r2SCAN and r2SCAN+rVV10 run on In₂Mg₂Se₅ in P3̄m1 finished: electronic permittivity = 6.30, ionic permittivity = 5.69, refractive index = 2.51, birefringence = 0.086, reflectance below the gap = 0.185, electronic polarisability = 35.1 Å³ per formula unit
HSE06 run on Ti₃GeO₈ in C222 finished: electronic permittivity = 4.85, refractive index = 2.20, birefringence = 0.012, reflectance below the gap = 0.141, electronic polarisability = 18.0 Å³ per formula unit